Computed values

Task: estimate the HSE12 result for Li substituting for Al (11-fold site) in δ-Pd2Al3 [P-3m1] (1 in 18).
Answer: N(E) within ~0.4 eV of EF 0.215 states/eV per atom

Q: What does HSE06 give for a neutral vacant titanium site (next to 3 N) in Ti4Si2CN [P-3m1] (32-site supercell)?
A: The N(E) within ~0.4 eV of EF is 0.312 states/eV per atom.